Crystal & Space group & Method & Result \\
\hline
Al$_{7}$CdBa$_{2}$ & P$\bar{4}$m2 & DFT-r2SCAN & mean atoms-in-molecules (AIM) charge on Ba 1.15 e; mean atoms-in-molecules (AIM) charge on Cd -0.72 e; mean atoms-in-molecules (AIM) charge on Al -0.23 e \\
CuPt$_{2}$Pd & Imma & DFT-r2SCAN & mean atoms-in-molecules (AIM) charge on Pd 0.05 e; mean atoms-in-molecules (AIM) charge on Pt -0.22 e; mean atoms-in-molecules (AIM) charge on Cu 0.40 e \\
Al$_{11}$PtSr & C2/m & DFT-r2SCAN & mean atoms-in-molecules (AIM) charge on Sr 1.27 e; mean atoms-in-molecules (AIM) charge on Pt -3.90 e; mean atoms-in-molecules (AIM) charge on Al 0.24 e \\
NbPaSrO$_{6}$ & P$\bar{3}$1c & DFT-r2SCAN & mean atoms-in-molecules (AIM) charge on Sr 1.70 e; mean atoms-in-molecules (AIM) charge on Pa 2.94 e; mean atoms-in-molecules (AIM) charge on Nb 2.84 e; mean atoms-in-molecules (AIM) charge on O -1.25 e \\
V$_{3}$Te$_{4}$Se$_{2}$ & C2/m & r2SCAN+rVV10 & mean atoms-in-molecules (AIM) charge on V 1.21 e; mean atoms-in-molecules (AIM) charge on Te -0.49 e; mean atoms-in-molecules (AIM) charge on Se -0.83 e \\
SnTh$_{3}$N$_{3}$ & C2/m & DFT-r2SCAN & mean atoms-in-molecules (AIM) charge on Th 2.26 e; mean atoms-in-molecules (AIM) charge on Sn -1.41 e; mean atoms-in-molecules (AIM) charge on N -1.79 e \\
Bi$_{2}$Ni$_{4}$Zr$_{2}$HfSb$_{2}$ & I$\bar{4}$2m & DFT-r2SCAN & mean atoms-in-molecules (AIM) charge on Hf 1.61 e; mean atoms-in-molecules (AIM) charge on Zr 1.53 e; mean atoms-in-molecules (AIM) charge on Ni -0.73 e; mean atoms-in-molecules (AIM) charge on Bi -0.38 e; mean atoms-in-molecules (AIM) charge on Sb -0.49 e \\
TaCaB$_{4}$ & P6/mmm & DFT-r2SCAN & mean atoms-in-molecules (AIM) charge on Ca 1.21 e; mean atoms-in-molecules (AIM) charge on Ta 1.64 e; mean atoms-in-molecules (AIM) charge on B -0.71 e \\
YAgAuSi2 & I-4m2 & DFT-r2SCAN & mean atoms-in-molecules (AIM) charge on Y 1.75 e; mean atoms-in-molecules (AIM) charge on Ag -0.31 e; mean atoms-in-molecules (AIM) charge on Au -1.01 e; mean atoms-in-molecules (AIM) charge on Si -0.21 e \\
RbAg$_{3}$CdC$_{6}$N$_{6}$ & P312 & DFT-r2SCAN & mean atoms-in-molecules (AIM) charge on Rb 0.89 e; mean atoms-in-molecules (AIM) charge on Ag 0.47 e; mean atoms-in-molecules (AIM) charge on Cd 1.42 e; mean atoms-in-molecules (AIM) charge on C 0.84 e; mean atoms-in-molecules (AIM) charge on N -1.46 e \\
TaEu$_{2}$CeO$_{6}$ & P2$_{1}$/c & r2SCAN+U & mean atoms-in-molecules (AIM) charge on Ce 2.04 e; mean atoms-in-molecules (AIM) charge on Eu 1.62 e; mean atoms-in-molecules (AIM) charge on Ta 2.96 e; mean atoms-in-molecules (AIM) charge on O -1.38 e \\
CuNaCl$_{2}$ & Pnma & DFT-r2SCAN & mean atoms-in-molecules (AIM) charge on Na 0.89 e; mean atoms-in-molecules (AIM) charge on Cu 0.58 e; mean atoms-in-molecules (AIM) charge on Cl -0.73 e \\
OsCs$_{3}$F$_{7}$ & P4/mbm & DFT-r2SCAN & mean atoms-in-molecules (AIM) charge on Cs 0.93 e; mean atoms-in-molecules (AIM) charge on Os 2.32 e; mean atoms-in-molecules (AIM) charge on F -0.73 e \\
CaKCsCl$_{4}$ & I4mm & r2SCAN+rVV10 & mean atoms-in-molecules (AIM) charge on Cs 0.87 e; mean atoms-in-molecules (AIM) charge on K 0.90 e; mean atoms-in-molecules (AIM) charge on Ca 1.57 e; mean atoms-in-molecules (AIM) charge on Cl -0.83 e \\
C$_{18}$H$_{14}$N$_{2}$ & C2/c & r2SCAN+rVV10 & mean atoms-in-molecules (AIM) charge on C 0.09 e; mean atoms-in-molecules (AIM) charge on H 0.07 e; mean atoms-in-molecules (AIM) charge on N -1.26 e \\
Y2Au4Ga3Al & P-4m2 & DFT-r2SCAN & mean atoms-in-molecules (AIM) charge on Y 1.80 e; mean atoms-in-molecules (AIM) charge on Au -1.54 e; mean atoms-in-molecules (AIM) charge on Ga 0.28 e; mean atoms-in-molecules (AIM) charge on Al 1.72 e \\
Ag$_{7}$RbBr$_{12}$ & Im$\bar{3}$ & r2SCAN+rVV10 & mean atoms-in-molecules (AIM) charge on Rb 0.86 e; mean atoms-in-molecules (AIM) charge on Ag 0.62 e; mean atoms-in-molecules (AIM) charge on Br -0.43 e \\
WSrBa$_{2}$O$_{6}$ & P2$_{1}$/c & DFT-r2SCAN & mean atoms-in-molecules (AIM) charge on Ba 1.60 e; mean atoms-in-molecules (AIM) charge on Sr 1.59 e; mean atoms-in-molecules (AIM) charge on W 3.14 e; mean atoms-in-molecules (AIM) charge on O -1.32 e \\
BiY$_{5}$Se$_{5}$ & C2/m & r2SCAN+rVV10 & mean atoms-in-molecules (AIM) charge on Y 1.80 e; mean atoms-in-molecules (AIM) charge on Bi -1.77 e; mean atoms-in-molecules (AIM) charge on Se -1.45 e \\
AuAgY & Cmcm & DFT-r2SCAN & mean atoms-in-molecules (AIM) charge on Y 1.75 e; mean atoms-in-molecules (AIM) charge on Ag -0.55 e; mean atoms-in-molecules (AIM) charge on Au -1.20 e \\
Ga$_{3}$Ta$_{2}$Zr$_{3}$ & P6$_{3}$/mcm & DFT-r2SCAN & mean atoms-in-molecules (AIM) charge on Zr 1.17 e; mean atoms-in-molecules (AIM) charge on Ta 0.41 e; mean atoms-in-molecules (AIM) charge on Ga -1.45 e \\
Ir$_{6}$NbZr & P4/mmm & DFT-r2SCAN & mean atoms-in-molecules (AIM) charge on Zr 1.86 e; mean atoms-in-molecules (AIM) charge on Nb 1.68 e; mean atoms-in-molecules (AIM) charge on Ir -0.59 e \\
AuTe₂I & Pmma & r2SCAN+rVV10 & mean atoms-in-molecules (AIM) charge on Au -0.22 e; mean atoms-in-molecules (AIM) charge on Te 0.33 e; mean atoms-in-molecules (AIM) charge on I -0.45 e \\
V$_{4}$Ga$_{2}$O$_{9}$ & C2/c & r2SCAN+U & mean atoms-in-molecules (AIM) charge on Ga 1.99 e; mean atoms-in-molecules (AIM) charge on V 1.95 e; mean atoms-in-molecules (AIM) charge on O -1.31 e \\